DFT results

Task: estimate the transition-state theory on PBEsol result for a single Cu adatom on one layer of pseudomorphic Ir on Cu(111) (remark: not checked against measurements; probably depends on the cell's size; the added element's arrangement is assumed; the prefactor is assumed, and may be tenfold off).
Answer: single-path hopping rate in the most favourable direction at 25 °C 1.2e+10 s⁻¹, single-path hopping rate in the most favourable direction at 100 °C 5.4e+10 s⁻¹ and single-path hopping rate in the most favourable direction at 250 °C 3.1e+11 s⁻¹